First-principles data

* threefold-coordinated N with a dangling bond (bonded to three Ga) near the Si<sub>3</sub>N<sub>4</sub>/GaN(1-100) interface, within GaN, 1.1 Å from interface no. 2: TASK (remark: one site in one model; shallow levels aren't counted) thermodynamically stable charge state for E<sub>F</sub> at the GaN valence band maximum 0.00 e, stable charge state for the Fermi level at the GaN conduction band minimum -1 e